Calculations on dissolved Fe in NbSi2 in P6222 (rich limits set by the pure elements or spontaneous vacancies, ignoring other compounds) with r²SCAN (remark: not checked against measurements) yield an equilibrium activation energy of diffusion as an interstitial, from its most stable site (Nb-rich) of 3.26 eV and an equilibrium activation energy of diffusion as an interstitial, from its most stable site (Si-rich) of 3.13 eV.
With rev-vdW-DF2, we obtain for substitutional Zr at the Si site 3.0 Å below the Co/Si-terminated CoSi(100) surface (remark: this method missed its lab check on pure metals; the clean slab may be magnetic) a substitution energy (Zr taken from solid Zr, Si returned to solid Si) of 1.16 eV.
Calculations on the gas-phase dissociation CoCp(NCMe)⁺ (rearranged) → CoCp⁺ + MeCN (NCMe: acetonitrile) with ωB97M-V//ωB97X-D3(BJ) (remark: not checked against measurements) yield a dissociation energy at 0 K of 2.38 eV.
Calculations on the reaction RhCl(CO)* → RhCl* + CO* on Si-terminated MnP-type RhSi(011) (axes b < a < c) precovered with 3.8 Cl per nm² (1.58 nm² cell) with harmonic transition-state theory on rev-vdW-DF2 (remark: this method missed its lab check on clean surfaces' barriers; the barrier may be too high, as the path starts above the reactants' lowest state; the saddle has no imaginary mode on a rigid slab) yield a log10 of the forward rate constant in s⁻¹ (200 °C) of 1.1, a log10 of the forward rate constant in s⁻¹ (300 °C) of 3.0, a log10 of the forward rate constant in s⁻¹ (400 °C) of 4.4 and a log10 of the backward rate constant in s⁻¹ (300 °C, per site at unit coverages) of 5.7.
Calculations on an added carbon atom in amorphous Ta2N (in a single cell, highest saddle point of the easiest unbounded migration path, Ta neighbours at 2.00, 2.03, 2.18, 2.42 Å, ZPE-uncorrected) with RPBE on rescaled r2SCAN geometries (remark: not checked against measurements; a most stable site has a host atom moved to another place, and a lower one may have been missed; an unconverged hop may be higher; for H in metallic glasses such barriers are mostly above the measured ones; a learned potential made the glass) yield an activation energy of diffusion of 2.87 eV.
With rev-vdW-DF2, we obtain for (CH3)2NNH2(a) → N(CH3)2(a) + NH2(a) on Mo(110) precovered with 10.7 × 10¹⁴ NH/cm² (cell cross-section 1.12 nm^2) (remark: this method missed its lab check on clean surfaces' barriers; it binds differently on the clean surface; further bonds break past the saddle) an energy of the transition state less that on the clean surface, both relative to the gas of 1.55 eV.
Calculations on the band of the antisymmetric Hf-N stretch of N bonded to two C and Hf (mixed with the rock of CH3 bonded to N; symmetric N-C stretch of CH3 bonded to N; one mode per cell) at the reacting site after the step Zn-O-H* + Hf(NMe2)4 → Zn-O-Hf(NMe2)3* + HNMe2 (earlier: ZnMe2 binds at O-H and loses Me as CH4, then H2O replaces the grafted group's Me with OH, releasing CH4) on α-cristobalite SiO2(101) with 4.9 single silanols per nm² (1.6 nm² cell) with PBEsol (remark: such values missed their lab check in r2SCAN+rVV10; the product may have lower forms) yield a harmonic wavenumber of 527 cm-1.
Calculations on rocksalt-structured GaN with 8.33% of its cation sites taken by Li and 16.7% by Ti (0 GPa, Ga36Ti8Li4N48 quasirandom supercell, single configuration) with r2SCAN+rVV10 yield a volume per cation site of 18.82 Å³.
Calculations on W on the Hf site with a neighbouring S vacancy in a free-standing 1T-HfS2 monolayer with rev-vdW-DF2 (remark: depends on the cell's size; not checked against measurements) yield a binding energy (positive if they attract) (between neutral defects) of 0.62 eV.
With PBEsol, we obtain for the band of the scissor of NH2 bonded to Al (the lower in wavenumber of 2 such; 2 modes per cell) at the reacting site after the step N-H* + N-Hf(NH2)3* → (N)2Hf(NH2)2* + NH3 (earlier: HfCl4 binds at N-H and loses Cl as HCl, then NH3 replaces the grafted group's Cl with NH2, releasing HCl (three times)) on NH2/H-terminated AlN(10-10) (one NH2 on each surface Al, one H on each surface N) (supercell cross-section 0.9 nm²) (remark: the product may have lower forms) a harmonic wavenumber (intensity-weighted mean) of 1429 cm-1.
Calculations on a complex of a vacant Ge site and a P-on-Ge substitution in zinc-blende Si0.5Ge0.5 (ordered compound, not a random alloy, M_tot(q = +1) = 0 μB, M_tot(q = 0) = 1 μB, q = 0 in a local, not global, energy minimum) with DD-r2SCAN (remark: the same atoms are lower as another defect; such values missed their lab check) yield a vertical emission energy if radiative (electron capture at charge +1) of 0.83 eV and a vertical photoionization energy (hole release from charge +1) of 0.27 eV.
Calculations on an O atom (bonded to C, and to Zn of the surface; accepting an H bond from O) of intact adsorbed HCOOH on hydroxyl-covered wurtzite-type ZnO(0001) bearing 5.6 bridge-bonded OH groups per square nanometer (0.92 nm⁻² coverage) with r2SCAN ΔSCF on r2SCAN+rVV10 geometries (remark: the slab has an unscreened polarization field; the slab's own field lowers the top's lines by roughly 0.2 eV against the substrate's; at best metastable, as a reacted form is lower; a bond of the surface opens) yield a core-level O 1s binding energy (from the vacuum level of the adsorbate-free surface, calibrated to one measured line) of 534.40 eV, a core-level O 1s binding-energy shift (relative to the substrate's own line) of 1.12 eV and an initial-state part of the O 1s shift (relative to the substrate's own line) of -0.19 eV.
Calculations on an O atom (bonded to 4 In; 3.40 Å from the defect) at an O vacancy (charge +2; the missing O was bonded to 2 In and 1 Ga; nearest metals Ga at 2.1 Å, In at 2.2 Å, In at 2.3 Å, In at 3.1 Å and Zn at 3.4 Å) in amorphous 3:1:1 indium-gallium-zinc oxide with r²SCAN (remark: such values missed their lab check; a learned potential made the glass) yield a quadrupole coupling C_Q of ¹⁷O of 2.86 MHz and a field-gradient asymmetry η of 0.62.
With r2SCAN+rVV10, we obtain for HfO2 in the tetragonal P42/nmc phase with 3.12% silicon and 3.12% cerium substitution on the cation sublattice (0 GPa, Hf30SiCeO64 quasirandom supercell, single configuration) (remark: the tetragonal cell is distorted, and is tetragonal only on average) a mean Born effective charge of Si of 3.83 e, a mean Born effective charge of Hf of 5.22 e, a mean Born effective charge of Ce of 5.29 e and a mean Born effective charge of O of -2.59 e.
Calculations on a complex of a vacant N site and a B-on-Ga substitution in wurtzite GaN in P63mc (charge state +1, C_3v symmetry) with r²SCAN yield a mean distance from B to 3 N neighbours (for the defect's B) of 1.529 Å and a net spin moment of 0 μB.
Calculations on the etch step (*Ge)(*GeH)2GeF + HF(g) + HF(g) → (*GeH)2GeF2 + *GeH + HF(g) (HF breaking the Ge-Ge back bond, with a second HF as the proton's relay) on H/Ge(110) at a coverage of one H on every top-layer Ge atom (supercell cross-section 1.36 nm²) with transition-state theory on RPBE//r2SCAN+rVV10 (remark: r2SCAN+rVV10 missed its lab check on barriers; the relay never takes the proton) yield a log10 of the rate constant of crossing the barrier in s⁻¹ (from the adsorbed state, 25 °C) of -18.2, a log10 of the rate constant of crossing the barrier in s⁻¹ (from the adsorbed state, 250 °C) of -5.1 and a log10 of the rate constant of crossing the barrier in s⁻¹ (from the adsorbed state, 600 °C) of 1.8.
Calculations on a Ge atom (bonded to 3 O at 1.88 to 1.92 Å; 1.6 Å from the defect's centre; 5.1 Å into the amorphous GeO2 from the interface) at an O vacancy (charge 0; 4.9 Å into the amorphous GeO2 from the interface) in a stack of GeO2 on (001)-oriented Ge with PBEsol ΔSCF on HSE06 geometries (remark: atoms' shifts narrowly missed their lab check; one small model of the interface; atoms move off their sites; includes this model's interface dipole) yield a core-level Ge 2p binding-energy shift (relative to the mean line inside the Ge without the defect) of -0.03 eV, an initial-state part of the Ge 2p shift (relative to the mean line inside the Ge without the defect) of -1.85 eV and a final-state (screening) part of the Ge 2p shift (relative to the mean line inside the Ge without the defect) of 1.82 eV.
With ωB97X-D3(BJ), we obtain for the product complex of the gas-phase ligand exchange Ir(acac)3 + AlH3 → IrH(acac)2 + AlH2(acac) (singlet; acac: acetylacetonate) a Al-O distance (bond that the reaction forms) of 1.85 Å and a Al-O Mayer bond order (bond that the reaction forms) of 1.42.
With PBEsol (partly with r2SCAN force constants) + T-matrix and Boltzmann transport, we obtain for C at an interstitial site in cubic BP (neutral charge state) (remark: the same calculation in r2SCAN missed its lab check; rough, as it's largely extrapolated to long waves; from a small supercell, whose images affect the defect strongly; the force constants are rough) a lattice thermal conductivity at 300 K (1e21 defects/cm³) of 33.0 W/(m K).
With r2SCAN+rVV10, we obtain for Ag₁ on H-passivated diamond(111) (one H per top C atom) (remark: this method missed its lab check on metal adatoms) an adsorption energy from the free atom (negative if bound) of -0.395 eV.
Calculations on an extra B atom in amorphous Hf41Si11N48 (relaxed from the largest voids, mean over sites) with r²SCAN (remark: a learned potential made the glass) yield a Bader charge of B (at rest) of 0.12 e, a Bader volume of B (at rest) of 11.0 Å³, a magnetic moment of B (at rest) of 0 μB and a distance from B to its nearest atom (at rest) of 1.50 Å.
With PBEsol on HSE06 geometries, we obtain for F on O's site next to F on O's site in HfZrO4 in Pc (polar orthorhombic phase, Hf and Zr in alternate (001) planes, charge +1, spin 1/2, on the O site with 1 Hf and 2 Zr at a mean 2.11 Å and the O site with 2 Hf and 1 Zr at a mean 2.11 Å, about C1 symmetry, nucleus: O with 2 Zr at 2.13 to 2.14 Å and 2 Hf at 2.13 to 2.28 Å, 2.13 Å from the atom with the most spin) (remark: this charge is never the stable one) an isotropic ¹⁷O hyperfine coupling a of -0.58 MHz, an axial ¹⁷O hyperfine coupling b (A∥ = a + 2b) of -5.10 MHz, a quadrupole coupling eQVzz/h of ¹⁷O of 0.90 MHz and a net spin on the atom (in its Voronoi cell) of 0.061 electrons.
With HSE06 on r2SCAN geometries, we obtain for a Zn atom (bonded to 4 O; 3.19 Å from the defect) at an O vacancy (charge +2; the missing O was bonded to 2 In and 1 Zn; nearest metals Zn at 2.3 Å, In at 2.3 Å, In at 2.5 Å, Zn at 3.0 Å and Zn at 3.1 Å) in In-Zn-O in the amorphous phase (In:Zn at. ratio 5:1) (remark: such values missed their lab check; a learned potential made the glass) a quadrupole coupling C_Q of ⁶⁷Zn of 14.4 MHz.
With r2SCAN molecular dynamics, we obtain for the recoil ejection of SiI from the surface of Si(100)(2×1) with H–Si–Si–H dimers after replacement of H by I to a coverage of 3.4 × 10¹⁴ atoms/cm² (COM kick to SiI along the outward normal, 3 Si-Si bonds to slab, group's Si at depth 2.27 Å from topmost atom, A_cell = 1.18 nm², T = 0 K) (remark: not checked against measurements) an outward kinetic energy left to the Si once it has escaped (estimated after a recoil of 31.27 eV) of 0.38 eV.